DFT results

At the r²SCAN+rVV10 level, triclinic C15H9BF2O3 (space group P-1) shows an elastic stiffness constant C11 of 15.1 GPa, an elastic stiffness constant C12 of 8.4 GPa, an elastic stiffness constant C13 of 9.6 GPa, an elastic stiffness constant C22 of 35.0 GPa, an elastic stiffness constant C23 of 5.2 GPa and an elastic stiffness constant C33 of 28.5 GPa. At the r2SCAN level, orthorhombic Sc6Ir5Ga (space group Immm) shows an elastic stiffness constant C44 of 87.2 GPa, an elastic stiffness constant C55 of 53.7 GPa and an elastic stiffness constant C66 of 87.8 GPa. At the r2SCAN level, monoclinic LaMoBO6 (space group P21) shows an elastic stiffness constant C11 of 168 GPa, an elastic stiffness constant C12 of 51.2 GPa, an elastic stiffness constant C13 of 77.8 GPa, an elastic stiffness constant C22 of 155 GPa, an elastic stiffness constant C23 of 83.5 GPa and an elastic stiffness constant C33 of 169 GPa. According to r2SCAN, cubic Sc4Ge3 (space group I-43d) has an elastic stiffness constant C11 of 183 GPa, an elastic stiffness constant C12 of 39.6 GPa and an elastic stiffness constant C44 of 46.7 GPa.